Compound & Case & Method & Bader charge of one Hf atom 3.0 Å from the defect center [e] & Bader charge of one Hf atom 3.2 Å from the defect center [e] & Bader charge of one O atom 3.2 Å from the defect center [e] & Bader charge of one Hf atom 3.3 Å from the defect center [e] & Bader charge of one O atom 3.4 Å from the defect center [e] & Bader charge of one O atom 3.6 Å from the defect center [e] \\
\hline
monoclinic hafnium oxide & complex of a F substitutional on O and a Si substitutional on Hf, defect charge +1, O site with CN = 3, host d(O–Hf) = 2.04–2.14 Å & r2SCAN & 2.66 & 2.67 & -1.35 & 2.65 & -1.29 & -1.34 \\